alpha-AlF3 (space group R-3c), Al-site Bi / r2SCAN / nearest-neighbor Bi-F distance (charge state -2): 2.18 Å / distance of the Bi atom from the lattice site, charge -2: 0.83 Å
Si-I, Te_Si–O_i pair, N↑ − N↓ equivalent to 0 μB at q = +2 and 1 μB at q = +1 / DD-r²SCAN / offset ΔQ of the potential energy curve minima for charge states +2 and +1: 0.78 amu^½ Å / largest atomic displacement between the +2 and +1 charge states: 0.09 Å
H_i defect in amorphous In-Sn oxide, cation ratio In:Sn = 9:1, mean over 9 sites with 3 In around the hydroxyl's O, Fermi level at the conduction band minimum, against ½H2 / HSE06 (remark: a learned potential made the glass; not checked against measurements) / formation energy in charge state +1: -1.31 eV
polar orthorhombic (Pca21) HfO2 with La on 3.12% of the cation sites and V on 3.12% of the cation sites, stress-free, one quasi-random Hf30LaVO64 cell, uniform polarization reversal with the polar and spacer layers swapping roles / r²SCAN+rVV10 (remark: not checked against measurements; another path to the same state is lower) / ferroelectric switching energy barrier: 65.4 meV per formula unit
cubic Al1 As8 Ga7 (space group F-43m), Er_Ga center, ordered-alloy host, Wyckoff position 24g, coordinated by 4 As atoms (mean bond length 2.46 Å) / HSE06 / nearest-neighbor Er-As distance (charge state 0): 2.70 Å / distance of the Er atom from the lattice site, charge 0: 0.11 Å
the reaction Si2Cl6* → SiCl2SiCl3* + Cl* on Si-terminated Mo3Si(110) precovered with 5.9 Br per nm², 1.35 nm² cell / harmonic transition-state theory on optB88-vdW//rev-vdW-DF2 (remark: the same calculation in rev-vdW-DF2 missed its lab check on clean surfaces' barriers; DFT didn't follow the whole path; may be too fast, as any rise to the separated fragments isn't counted) / log₁₀ of the forward rate constant kf (s⁻¹) at 200 °C: -1.0 / log₁₀ of the forward rate constant kf (s⁻¹) at 300 °C: 1.3 / log₁₀ of the forward rate constant kf (s⁻¹) at 400 °C: 2.9 / log10 of the reactive sticking coefficient at 300 °C, neglecting site blocking by the layer: -11.1
wurtzite AlN (space group P63mc), C on N's site next to Ti on Al's site, charge +1, spin 1/2, about C3v symmetry / DD-PBE0 on HSE06 geometries / net unpaired spin on all aluminum atoms combined: 0.03 electrons / net unpaired spin on all carbon atoms combined: 0.61 electrons / net unpaired spin on all nitrogen atoms combined: 0.16 electrons / net unpaired spin on all titanium atoms combined: 0.21 electrons
elementary step H2* → 2H* on Rh(211) with an O precoverage of 7.5 × 10¹⁴ atoms/cm², supercell area of 1.07 nm² / harmonic transition-state theory on rev-vdW-DF2 (remark: this method missed its lab check on clean surfaces' barriers; any barrier to entering the layer is left out) / log10 of the reactive sticking coefficient at 300 °C, neglecting site blocking by the layer: 0.0
amorphous Ta2O5 with 4.7 OH per nm², surface Ta atom (bonded to 5 O, and to O of the adsorbate; 3.8 Å below the adsorbate-free surface's top heavy atom) beside intact adsorbed MeOH, coverage 0.79 per nm² / PBEsol ΔSCF on r²SCAN+rVV10 geometries (remark: its lab check passed, but had no case like this; one small patch, and a learned potential made the glass; the surface is metastable, as it has a lower form; its calibration, in a metal, may not carry over; less sure for a transition metal in a compound) / EB(Ta 4f7/2) (adsorbate-free surface E_vac = 0, calibrated to one experimental line): 30.28 eV
B4 ZnO, Cr_Zn center, charge +1, spin 3/2, about Cs symmetry, nucleus: O with 1 Cr at 1.89 Å and 3 Zn at 2.04 Å, 1.89 Å from the atom with the most spin / r²SCAN on HSE06 geometries (remark: in a test radical the isotropic part was over 25% off the all-electron value) / ¹⁷O hyperfine coupling (Axx + Ayy + Azz)/3: -0.78 MHz / anisotropic ¹⁷O hyperfine coupling constant b (A∥ = a + 2b): 2.79 MHz
MgO (space group Fm-3m), Os on Mg's site, charge +1, spin 1/2, about D4h symmetry, nucleus: Os with 6 O at 2.07 to 2.14 Å, part of the defect and with the most spin / PBEsol on HSE06 geometries (remark: transition-metal guests' couplings missed their lab check; much of the isotropic part may be the PAW potential's error; the PAW potential made test molecules' isotropic parts too large; the orbital term is left out, and may be large; the isotropic part lacks core polarization) / ¹⁸⁹Os isotropic hyperfine coupling constant: -217 MHz
Si(CH3)(OH)2-OH + H2O reaction (aqueous, H3PO4-assisted, Si-O cleavage, low-k OSG cluster model), with 3 extra explicit water molecules and 1 M etchant, via an associative route / PBE0-D3(BJ)/SMD//B3LYP-D4 (remark: this method missed its lab check) / overall free-energy barrier ΔG‡ (25 °C, largest climb from the reactants or any earlier minimum): 79.1 kJ/mol / log10(k_Eyring/s⁻¹) per bond at 25 °C with 1 mol/L etchant: -1.1
Co (space group P63/mmc), C trapped at a vacancy, ferromagnetic, C next to 5 Co / RPBE / d_min(C-Co): 1.84 Å / distance from C to the nearest ideal Co lattice site (vacant): 1.56 Å
tetragonal Al3 Ti1 (space group I4/mmm), C_i–V_Ti pair, Strukturbericht D0_22 / LAK + defect scattering theory (remark: not checked against measurements; probably only metastable against splitting into two defects) / direction-averaged residual resistivity per atomic percent in the dilute limit: 34.5 μΩ cm per at.%
cubic N1 Zr1 (space group Fm-3m), bound Ar–vacancy pair, with the vacancy on the N site,, Ar adjacent to 6 Zr and 12 N, E_f(vacancy) included, reference states: Ar gas for the solute, pure N for the removed atom / r²SCAN+rVV10 on rescaled r²SCAN geometries (remark: not checked against measurements) / solution energy E_sol excluding zero-point energy: 11.67 eV / energy of solution corrected for zero-point vibrations using r2SCAN frequencies: 11.71 eV
bilayer of α-In2Se3-type Al2Se3 (fourfold side down) on α-In2Se3-type Al2Se3 (fourfold side up) with its upper layer shifted 5/6 of the cell's long diagonal from AcBbA AcCbA stacking, sites lettered from the bottom, anions in capitals, AcBbA BaAcB is at 1/3 / r²SCAN+rVV10 (remark: not checked against measurements) / energy relative to AcBbA BaAcB stacking: 37.67 meV per unit cell / perpendicular distance between facing atomic planes of neighbouring layers: 3.675 Å
Ga-Zn-O in the amorphous phase (Ga:Zn at. ratio 1:2), O atom (neighbours Ga at 1.78 Å (which has 3 O), Zn at 1.94 Å (4 O), Zn at 2.05 Å (4 O); 2.56 Å from the defect) at an O vacancy (charge +2; the missing O was bonded to 1 Ga and 2 Zn; nearest metals Zn at 2.1 Å, Zn at 2.1 Å, Ga at 2.5 Å, Zn at 2.9 Å and Zn at 3.3 Å), 1 eV broadening applied, energy calibrant: measured ZnO peak / r²SCAN with a full core hole (remark: not checked against measurements; a learned potential made the glass; includes a lasting rearrangement of the glass) / O K-edge XANES peak height (absolute cross section, peak 1 of 4): 1.10 Mb / O K-edge XANES peak height (absolute cross section, 2nd of 4 peaks): 0.85 Mb / photoabsorption cross-section σ at the 3rd of 4 O K-edge peaks: 0.65 Mb / O K-edge XAS intensity at the top of peak 4 of 4 (as a cross section): 0.42 Mb
Zr at the Cu(111)/α-Al2O3(0001) coincidence interface with Al-terminated α-Al2O3, 0.72 nm² of interface per solute atom, surface cell ratio 13:4, relative rotation 13.9°, residual Al2O3 strain -4.2% / -4.2% / PBEsol (remark: not checked against measurements; an idealized interface, with no sites tried inside the Al2O3; the cell's two interfaces act on each other across the thin layer) / segregation energy at the preferred site with respect to the substitutional position in bulk Cu (negative = exothermic): -2.48 eV
substrate-free Hf0.5Zr0.5O2 film 6 cation layers thick, cut parallel to the (-111) plane of the monoclinic P21/c crystal, Hf and Zr in alternate planes, 2×1 cell, bare, doped with 2 Y for Hf and 1 O vacancy per 88 Å² cell, dopants in the outermost cation layer / r²SCAN+rVV10 (remark: this method missed its lab check) / energy of segregation from the film centre (negative if exothermic): -1.234 eV per Y
hexagonal GaN, Mg_Ga–V_N pair, N↑ − N↓ equivalent to 1 μB at q = +1 and 0 μB at q = 0 / HSE06 (remark: one charge is never the lowest (negative U); such energies were too low in their lab check) / vertical photoluminescence energy for electron capture at charge +1: 1.46 eV / vertical photoionisation energy for hole release from charge state +1: 1.75 eV
ferroelectric orthorhombic HfO2, O_i center, net magnetization 0 μB (q = +2), 1 μB (q = +1), metastable geometry for q = +2 / HSE06 (remark: one charge is never the lowest (negative U); such energies were too low in their lab check) / vertical photoluminescence energy for electron capture at charge +2: 1.39 eV / vertical photoionisation energy for hole release from charge state +2: 4.70 eV
organosilicate glass (SiCOH) with one methyl group to each Si (modelled as Si22C22O33H66), reaction Si-O + CH3OH → Si-OCH3 + H-O of one molecule with one Si-O bond, at one 1.63 Å bond picked for a low product, with the attacked Si bonded to 4 O, and the leaving O to 2 Si at an angle of 128° to the bond / rev-vdW-DF2 on r²SCAN+rVV10 geometries (remark: barely checked against measurements; the glass is a bond-switching model; probably about 0.2 eV too low, to judge by coupled cluster on molecules) / ETS (vs. free gas + empty glass): 1.73 eV / activation barrier ΔE‡ referenced to the molecule's most stable precursor state at the bond: 1.67 eV
a-HfO2/1L-MoS2 heterostructure, Hf atom (bonded to 5 O at 1.94 to 2.55 Å and 1 S at 2.92 Å; 2.0 Å from the defect's centre; 1.4 Å into the amorphous HfO2 from the interface) at an O dangling bond (backed by two Hf) (charge -1; 1.2 Å into the amorphous HfO2 from the interface) in a stack / HSE06 on HSE06+D3(BJ) geometries (remark: one small model of the interface) / IAO atomic charge of hafnium in the electronic ground state: 1.44 e
monoclinic ZrO2 (space group P21/c), Ta on Zr's site next to interstitial H, charge -1, spin 1/2, about C1 symmetry, nucleus: O with 2 Zr at 2.03 to 2.16 Å and 1 Ta at 2.07 Å, 2.07 Å from the atom with the most spin / PBEsol on HSE06 geometries / ¹⁷O hyperfine coupling (Axx + Ayy + Azz)/3: 5.47 MHz / anisotropic ¹⁷O hyperfine coupling constant b (A∥ = a + 2b): -1.46 MHz / ¹⁷O NQCC: -1.12 MHz / N↑ − N↓ in the atom's Voronoi cell: 0.031 electrons
oxygen-assisted abstraction Ru(CO)4* + O* → Ru(CO)3* + CO2* on Ru(0001) precovered with 5.0 O per nm², supercell area of 1.59 nm² / RPBE//rev-vdW-DF2 (remark: a ligand is bound by another atom than usual; the barrier may be too low, as DFT didn't follow the whole path; DFT didn't follow the whole path) / reaction barrier referenced to the separately adsorbed reactants: 1.59 eV
the reaction Mo(CH2CHCH2)Cp(CO)2* + H* → MoCp(CO)2* + CH3CHCH2* on Mo(321) / harmonic transition-state theory on optB88-vdW//rev-vdW-DF2 (remark: the same calculation in rev-vdW-DF2 missed its lab check on barriers; the saddle is only one stage's, and another may be higher; the barrier may be far too high, as the path may not begin at the reactant's lowest pose; DFT didn't follow the whole path) / log10 of the reverse rate constant in s⁻¹ at 300 °C, per site at unit coverages: -0.6
elementary step Si2Cl6* → SiCl2SiCl3* + Cl* on the Si-terminated (111) surface of NiSi2 at a preadsorbed Si coverage of 15.6 nm⁻², supercell area of 1.15 nm² / r²SCAN+rVV10//rev-vdW-DF2 (remark: the same calculation in rev-vdW-DF2 missed its lab check on clean surfaces' barriers) / activation energy (Ea) relative to the adsorbed reactant state: 0.64 eV / transition-state energy relative to the gas-phase reactant: 0.17 eV
bimolecular gas-phase abstraction step CH3 + VOCl3 → CH3Cl + VOCl2 / PBE0-D3(BJ)//ωB97X-D3(BJ) (remark: the same calculation in ωB97M-V missed its lab check on transition metals' reaction enthalpies) / ΔH_rxn at 298 K: -42.5 kJ/mol
amorphous In2O3, O atom (bonded to 3 In; 2.83 Å from the defect) at an O vacancy (charge 0; the missing O was bonded to 4 In; nearest metals In at 1.9 Å, In at 2.0 Å, In at 2.4 Å, In at 2.5 Å and In at 3.6 Å) / r2SCAN (remark: such values missed their lab check; a learned potential made the glass; it may ionize in a larger cell) / electric quadrupole coupling constant C_Q of the O-17 nucleus: 5.38 MHz / EFG asymmetry parameter η: 0.73
beta-Si3N4, Mg_Si–H_i pair, net magnetization 1 μB (q = 0), 0 μB (q = -1), metastable geometry for q = -1 / HSE06 + one-dimensional multiphonon theory (remark: from an extrapolated curve; near or past the s-wave limit, so it only shows fast capture; such values missed their lab check badly, and real capture can be far faster) / direct MPE hole capture cross section at 300 K (initial charge -1): 1.5e-13 cm² / direct MPE hole capture cross section at 150 K (initial charge -1): 2.9e-13 cm² / direct MPE hole capture cross section at 450 K (initial charge -1): 9.5e-14 cm² / Cp (300 K, direct multiphonon capture, defect charge q = -1 before capture): 1.7e-06 cm³/s / Ea of the hole-capture cross-section σp(T) around 300 K (initial charge state q = -1): -0.03 eV
β-SiC, B_C–H_i pair, 3C polytype, charge +1, spin 1/2, about C2v symmetry, nucleus: Si with 3 C at 1.87 to 1.88 Å and 1 B at 2.01 Å, 2.01 Å from the atom with the most spin, mean of 2 alike / r²SCAN on HSE06 geometries (remark: probably depends on the cell's size) / N↑ − N↓ in the atom's Voronoi cell: 0.035 electrons
the reaction 3 HfCpCl3(g) + 21/4 N2H4(g) → Hf3N4(s) + 3 CpH(g) + 3/2 H2(g) + 9/4 N2(g) + 9 HCl(g) + 2 NH3(g) / optB88-vdW//rev-vdW-DF2 (remark: this method missed its lab check, putting depositions too far uphill) / electronic energy of reaction: 1.83 eV / reaction free energy at 200 °C with each gas at 1 bar: -5.59 eV / reaction free energy at 300 °C with each gas at 1 bar: -6.77 eV / reaction free energy at 400 °C with each gas at 1 bar: -7.95 eV